Simulation summary

## AgMoFr2Cl6 [Fm-3m]
optPBE-vdW results
K0: 29 GPa

## GaAg3Ca [I4mm]
PBEsol results
remark: without LO-TO splitting
maximum zone-center phonon frequency (no LO-TO splitting): 213 cm-1

## Al8P3As4Sb [Pm]
optB88-vdW results
calculated minimum direct band gap: 1.047 eV

## Mo4SiCN2 [Pmm2]
PBEsol results
DOS within ~0.2 eV of EF: 0.410 states/eV per atom
G_Hill: 168.7 GPa
E_VRH: 428.7 GPa
ν (Hill average): 0.271
longitudinal sound velocity vl (polycrystalline): 7.994 km/s
polycrystalline transverse sound velocity: 4.483 km/s

## ZnBaGeSi2 [I-4m2]
r2SCAN results
mean atomic volume: 21.3 Å^3/atom

## Pt2Ta5V [P-4m2]
HSE06 results
DOS within ~0.2 eV of EF: 0.526 states/eV per atom
electron spin polarization in an energy window around EF: 10.13 %
largest atomic spin magnetic moment: 1.613 Bohr magnetons

## WLuSr2O6 [C2/m], under +2.25% shear between [100] and [010]
HSE06 results
calculated band gap Eg: 0.00 eV

## Ga2AlAs3 [P3m1], on the lattice of Ga2AlP3
HSE06 results
calculated minimum direct band gap: 2.531 eV

## SnMgSeO6 [P312]
SevenNet-0+D3(BJ) (machine-learned potential) results
lowest zone-center optical phonon frequency (negative if imaginary): 103.3 cm-1

## WYO4 [Cmmm], (001) in-plane biaxial strain of -2%
HSE06 results
DOS within ~0.2 eV of EF: 0.360 states/eV per atom
strain energy: 8.332 meV per atom
avg. in-plane stress (+ = tension): -5.053 GPa

## BiCr2AgF8 [I422]
HSE06 results
largest atomic spin magnetic moment: 3.301 Bohr magnetons

## Mn5SbTe2 [I4/mmm]
r2SCAN+rVV10 results
remark: doubtful: it relaxed to a cell whose proportions differ from the given one's by over 8%
net magnetization: 2.51 μB/atom

## Be2Br3I [Cm]
TASK results
remark: doubtful
mh* (harmonic average over directions): 4.629 m_0

## Al3V2 [C2/m]
PBEsol results
mean atomic volume: 14.2 Å^3/atom

## yttrium nickel borocarbide [I4/mmm]
PBEsol results
ρλ product along [001]: 11.81 10⁻¹⁶ Ω m²

## RbKF2 [R-3m]
PBEsol+D3(BJ) results
calculated band gap Eg: 6.12 eV